## GaNbO4 [C2/m], electrons
HSE06 + spin-orbit coupling results
absolute Seebeck coefficient S(T = 300 K) at doping level N = 1e+18 cm⁻³: -658 μV K⁻¹
absolute Seebeck coefficient S(T = 300 K) at doping level N = 1e+19 cm⁻³: -460 μV K⁻¹
absolute Seebeck coefficient S(T = 300 K) at doping level N = 1e+20 cm⁻³: -262 μV K⁻¹
absolute Seebeck coefficient S(T = 300 K) at doping level N = 1e+21 cm⁻³: -80 μV K⁻¹

## Ba2Ca2BiAsO [I4mm], holes
HSE06 + spin-orbit coupling results
absolute Seebeck coefficient S(T = 300 K) at doping level N = 1e+18 cm⁻³: 370 μV K⁻¹
absolute Seebeck coefficient S(T = 300 K) at doping level N = 1e+19 cm⁻³: 188 μV K⁻¹
absolute Seebeck coefficient S(T = 300 K) at doping level N = 1e+20 cm⁻³: 53 μV K⁻¹

## ZnInAsTe [R3m], p-type transport
r2SCAN + spin-orbit coupling results
remark: The undoped crystal's own electrons and holes change the coefficient by 10 μV/K or more up to 10¹⁸ per cm³ at 600 K and up to 10¹⁹ at 900 K, and the second set's often at heavier doping and lower temperature too. Those values hang on the gap, and on giving electrons and holes the same relaxation time. r2SCAN usually makes a gap too narrow. HSE06 gives these bands a gap of 0.81 eV
absolute Seebeck coefficient S(T = 300 K) at doping level N = 1e+18 cm⁻³: 456 μV K⁻¹
absolute Seebeck coefficient S(T = 300 K) at doping level N = 1e+19 cm⁻³: 262 μV K⁻¹
absolute Seebeck coefficient S(T = 300 K) at doping level N = 1e+20 cm⁻³: 101 μV K⁻¹
absolute Seebeck coefficient S(T = 300 K) at doping level N = 1e+21 cm⁻³: 33 μV K⁻¹

## CaTi(SO₄)₃ [R3c], conduction electrons
HSE06 + spin-orbit coupling results
remark: The electrons are so heavy that they may hop rather than move in bands, which the calculation assumes
absolute Seebeck coefficient S(T = 300 K) at doping level N = 1e+18 cm⁻³: -745 μV K⁻¹
absolute Seebeck coefficient S(T = 300 K) at doping level N = 1e+19 cm⁻³: -547 μV K⁻¹
absolute Seebeck coefficient S(T = 300 K) at doping level N = 1e+20 cm⁻³: -348 μV K⁻¹
absolute Seebeck coefficient S(T = 300 K) at doping level N = 1e+21 cm⁻³: -144 μV K⁻¹

## Cs2(N3)Br [P4/mbm], electrons
r2SCAN + spin-orbit coupling results
absolute Seebeck coefficient S(T = 300 K) at doping level N = 1e+18 cm⁻³: -454 μV K⁻¹
absolute Seebeck coefficient S(T = 300 K) at doping level N = 1e+19 cm⁻³: -260 μV K⁻¹
absolute Seebeck coefficient S(T = 300 K) at doping level N = 1e+20 cm⁻³: -97 μV K⁻¹
absolute Seebeck coefficient S(T = 300 K) at doping level N = 1e+21 cm⁻³: -41 μV K⁻¹

## CuScHfS₄ [Imma], conduction electrons
HSE06 + spin-orbit coupling results
absolute Seebeck coefficient S(T = 300 K) at doping level N = 1e+18 cm⁻³: -337 μV K⁻¹
absolute Seebeck coefficient S(T = 300 K) at doping level N = 1e+19 cm⁻³: -156 μV K⁻¹
absolute Seebeck coefficient S(T = 300 K) at doping level N = 1e+20 cm⁻³: -47 μV K⁻¹

## BeGeP2 [I-42d], electrons
HSE06 + spin-orbit coupling results
absolute Seebeck coefficient S(T = 300 K) at doping level N = 1e+18 cm⁻³: -436 μV K⁻¹
absolute Seebeck coefficient S(T = 300 K) at doping level N = 1e+19 cm⁻³: -246 μV K⁻¹
absolute Seebeck coefficient S(T = 300 K) at doping level N = 1e+20 cm⁻³: -103 μV K⁻¹
absolute Seebeck coefficient S(T = 300 K) at doping level N = 1e+21 cm⁻³: -41 μV K⁻¹

## Ba2Ca2Sb2S [I4/mmm], holes
r2SCAN + spin-orbit coupling results
remark: The undoped crystal's own electrons and holes change the coefficient by 10 μV/K or more up to 10¹⁹ per cm³ at 900 K, and the second set's often at heavier doping and lower temperature too. Those values hang on the gap, and on giving electrons and holes the same relaxation time. r2SCAN usually makes a gap too narrow. HSE06 gives these bands a gap of 0.88 eV
absolute Seebeck coefficient S(T = 300 K) at doping level N = 1e+18 cm⁻³: 423 μV K⁻¹
absolute Seebeck coefficient S(T = 300 K) at doping level N = 1e+19 cm⁻³: 239 μV K⁻¹
absolute Seebeck coefficient S(T = 300 K) at doping level N = 1e+20 cm⁻³: 106 μV K⁻¹
absolute Seebeck coefficient S(T = 300 K) at doping level N = 1e+21 cm⁻³: 18 μV K⁻¹

## BaZnPF [P4/nmm], p-type transport
r2SCAN + spin-orbit coupling results
remark: The undoped crystal's own electrons and holes change the coefficient by 10 μV/K or more up to 10¹⁸ per cm³ at 600 K and up to 10¹⁹ at 900 K, and the second set's often at heavier doping and lower temperature too. Those values hang on the gap, and on giving electrons and holes the same relaxation time. r2SCAN usually makes a gap too narrow. HSE06 gives these bands a gap of 1.19 eV
absolute Seebeck coefficient S(T = 300 K) at doping level N = 1e+18 cm⁻³: 590 μV K⁻¹
absolute Seebeck coefficient S(T = 300 K) at doping level N = 1e+19 cm⁻³: 393 μV K⁻¹
absolute Seebeck coefficient S(T = 300 K) at doping level N = 1e+20 cm⁻³: 206 μV K⁻¹
absolute Seebeck coefficient S(T = 300 K) at doping level N = 1e+21 cm⁻³: 45 μV K⁻¹

## Bi₂MgSe₄ [R3̄m], conduction electrons
HSE06 + spin-orbit coupling results
absolute Seebeck coefficient S(T = 300 K) at doping level N = 1e+18 cm⁻³: -286 μV K⁻¹
absolute Seebeck coefficient S(T = 300 K) at doping level N = 1e+19 cm⁻³: -121 μV K⁻¹
absolute Seebeck coefficient S(T = 300 K) at doping level N = 1e+20 cm⁻³: -35 μV K⁻¹

## WMoSe₄ [P3̄m1], conduction electrons
r2SCAN + spin-orbit coupling results
remark: The undoped crystal's own electrons and holes change the coefficient by 10 μV/K or more up to 10¹⁸ per cm³ at 900 K, and the second set's often at heavier doping and lower temperature too. Those values hang on the gap, and on giving electrons and holes the same relaxation time. r2SCAN usually makes a gap too narrow. HSE06 gives these bands a gap of 1.31 eV
absolute Seebeck coefficient S(T = 300 K) at doping level N = 1e+18 cm⁻³: -590 μV K⁻¹
absolute Seebeck coefficient S(T = 300 K) at doping level N = 1e+19 cm⁻³: -393 μV K⁻¹
absolute Seebeck coefficient S(T = 300 K) at doping level N = 1e+20 cm⁻³: -205 μV K⁻¹
absolute Seebeck coefficient S(T = 300 K) at doping level N = 1e+21 cm⁻³: -66 μV K⁻¹

## Cd₂Ru(CN)₆ [P3̄1m], p-type transport
r2SCAN + spin-orbit coupling results
absolute Seebeck coefficient S(T = 300 K) at doping level N = 1e+18 cm⁻³: 601 μV K⁻¹
absolute Seebeck coefficient S(T = 300 K) at doping level N = 1e+19 cm⁻³: 405 μV K⁻¹
absolute Seebeck coefficient S(T = 300 K) at doping level N = 1e+20 cm⁻³: 226 μV K⁻¹
absolute Seebeck coefficient S(T = 300 K) at doping level N = 1e+21 cm⁻³: 102 μV K⁻¹

## N₂O₄ [P1̄], p-type transport
r2SCAN + spin-orbit coupling results
absolute Seebeck coefficient S(T = 300 K) at doping level N = 1e+18 cm⁻³: 698 μV K⁻¹
absolute Seebeck coefficient S(T = 300 K) at doping level N = 1e+19 cm⁻³: 500 μV K⁻¹
absolute Seebeck coefficient S(T = 300 K) at doping level N = 1e+20 cm⁻³: 303 μV K⁻¹
absolute Seebeck coefficient S(T = 300 K) at doping level N = 1e+21 cm⁻³: 117 μV K⁻¹

## Sr2Hf7O16 [R-3], holes
r2SCAN + spin-orbit coupling results
absolute Seebeck coefficient S(T = 300 K) at doping level N = 1e+18 cm⁻³: 665 μV K⁻¹
absolute Seebeck coefficient S(T = 300 K) at doping level N = 1e+19 cm⁻³: 467 μV K⁻¹
absolute Seebeck coefficient S(T = 300 K) at doping level N = 1e+20 cm⁻³: 270 μV K⁻¹
absolute Seebeck coefficient S(T = 300 K) at doping level N = 1e+21 cm⁻³: 85 μV K⁻¹

## glaserite-type K₃Na(SeO₄)₂ [P3̄m1], conduction electrons
HSE06 + spin-orbit coupling results
absolute Seebeck coefficient S(T = 300 K) at doping level N = 1e+18 cm⁻³: -413 μV K⁻¹
absolute Seebeck coefficient S(T = 300 K) at doping level N = 1e+19 cm⁻³: -221 μV K⁻¹
absolute Seebeck coefficient S(T = 300 K) at doping level N = 1e+20 cm⁻³: -72 μV K⁻¹

## K3ScSi2O7 [P63/mmc], holes
HSE06 + spin-orbit coupling results
absolute Seebeck coefficient S(T = 300 K) at doping level N = 1e+18 cm⁻³: 617 μV K⁻¹
absolute Seebeck coefficient S(T = 300 K) at doping level N = 1e+19 cm⁻³: 419 μV K⁻¹
absolute Seebeck coefficient S(T = 300 K) at doping level N = 1e+20 cm⁻³: 222 μV K⁻¹
absolute Seebeck coefficient S(T = 300 K) at doping level N = 1e+21 cm⁻³: 54 μV K⁻¹

## CuMg₂GaS₄ [I4̄2m], conduction electrons
HSE06 + spin-orbit coupling results
absolute Seebeck coefficient S(T = 300 K) at doping level N = 1e+18 cm⁻³: -313 μV K⁻¹
absolute Seebeck coefficient S(T = 300 K) at doping level N = 1e+19 cm⁻³: -136 μV K⁻¹
absolute Seebeck coefficient S(T = 300 K) at doping level N = 1e+20 cm⁻³: -36 μV K⁻¹

## TmCuGe [P6₃/mmc], conduction electrons
HSE06 results
absolute Seebeck coefficient S(T = 300 K) at doping level N = 1e+18 cm⁻³: -11 μV K⁻¹
absolute Seebeck coefficient S(T = 300 K) at doping level N = 1e+19 cm⁻³: -11 μV K⁻¹
absolute Seebeck coefficient S(T = 300 K) at doping level N = 1e+20 cm⁻³: -11 μV K⁻¹
absolute Seebeck coefficient S(T = 300 K) at doping level N = 1e+21 cm⁻³: -11 μV K⁻¹

## SnP2O7 [P-1], electrons
HSE06 + spin-orbit coupling results
absolute Seebeck coefficient S(T = 300 K) at doping level N = 1e+18 cm⁻³: -438 μV K⁻¹
absolute Seebeck coefficient S(T = 300 K) at doping level N = 1e+19 cm⁻³: -245 μV K⁻¹
absolute Seebeck coefficient S(T = 300 K) at doping level N = 1e+20 cm⁻³: -87 μV K⁻¹
absolute Seebeck coefficient S(T = 300 K) at doping level N = 1e+21 cm⁻³: -18 μV K⁻¹

## CsHoS₂ [R3̄m], conduction electrons
HSE06 results
absolute Seebeck coefficient S(T = 300 K) at doping level N = 1e+18 cm⁻³: -507 μV K⁻¹
absolute Seebeck coefficient S(T = 300 K) at doping level N = 1e+19 cm⁻³: -311 μV K⁻¹
absolute Seebeck coefficient S(T = 300 K) at doping level N = 1e+20 cm⁻³: -134 μV K⁻¹
absolute Seebeck coefficient S(T = 300 K) at doping level N = 1e+21 cm⁻³: -35 μV K⁻¹

## Si₂Te [Cmcm], conduction electrons
HSE06 + spin-orbit coupling results
absolute Seebeck coefficient S(T = 300 K) at doping level N = 1e+18 cm⁻³: -41 μV K⁻¹
absolute Seebeck coefficient S(T = 300 K) at doping level N = 1e+19 cm⁻³: -150 μV K⁻¹
absolute Seebeck coefficient S(T = 300 K) at doping level N = 1e+20 cm⁻³: -81 μV K⁻¹
absolute Seebeck coefficient S(T = 300 K) at doping level N = 1e+21 cm⁻³: -43 μV K⁻¹

## C₄H₁₄O₆P₂Sn [P2₁/c], p-type transport
HSE06 + spin-orbit coupling results
remark: The holes are so heavy that they may hop rather than move in bands, which the calculation assumes
absolute Seebeck coefficient S(T = 300 K) at doping level N = 1e+18 cm⁻³: 718 μV K⁻¹
absolute Seebeck coefficient S(T = 300 K) at doping level N = 1e+19 cm⁻³: 519 μV K⁻¹
absolute Seebeck coefficient S(T = 300 K) at doping level N = 1e+20 cm⁻³: 321 μV K⁻¹
absolute Seebeck coefficient S(T = 300 K) at doping level N = 1e+21 cm⁻³: 121 μV K⁻¹

## Ag3NSeO3 [R3c], holes
HSE06 + spin-orbit coupling results
absolute Seebeck coefficient S(T = 300 K) at doping level N = 1e+18 cm⁻³: 689 μV K⁻¹
absolute Seebeck coefficient S(T = 300 K) at doping level N = 1e+19 cm⁻³: 491 μV K⁻¹
absolute Seebeck coefficient S(T = 300 K) at doping level N = 1e+20 cm⁻³: 296 μV K⁻¹
absolute Seebeck coefficient S(T = 300 K) at doping level N = 1e+21 cm⁻³: 123 μV K⁻¹

## rock-salt KI, conduction electrons
HSE06 + spin-orbit coupling results
absolute Seebeck coefficient S(T = 300 K) at doping level N = 1e+18 cm⁻³: -351 μV K⁻¹
absolute Seebeck coefficient S(T = 300 K) at doping level N = 1e+19 cm⁻³: -166 μV K⁻¹
absolute Seebeck coefficient S(T = 300 K) at doping level N = 1e+20 cm⁻³: -47 μV K⁻¹